{"compound": "iron tungsten boride FeW7B4", "space_group": "C2/m, #12", "system": "closely spaced dopants", "method": "DFT-r2SCAN", "shortest Fe···Fe pair distance d_min [Å]": 2.529}
{"compound": "Mg4FePt5Pd4", "space_group": "Cc", "system": "far pair", "method": "DFT-r2SCAN", "shortest Fe···Fe pair distance d_min [Å]": 4.690}